Simulation summary

compound	system	functional	remark	log10 of the uptake rate on Mo(110) over that on SiOCH (150 °C)	log10 of the uptake rate on Mo(110) over that on SiOCH (250 °C)	log10 of the uptake rate on Mo(110) over that on SiOCH (350 °C)
clean Mo(110) vs. SiOCH modelled as methylated a-SiO<sub>2</sub> with 2.8 Si-CH<sub>3</sub>/nm² and 1.4 OH/nm²	initial uptake of dicarbonyl(methylcyclopentadienyl)(nitrosyl)molybdenum with no inhibitor, precursor pressure at the surface 10 Pa	transition-state theory on r²SCAN+rVV10 (no better than guessing on published processes)	this method missed its lab check on sticking probabilities; first steps on ideal surfaces, not a film's selectivity; one patch of a glass that a learned potential made; the slab may have a lower form; this approach missed its lab check on selectivity; uptake on Mo(110) may be too high	13.5	11.2	10.0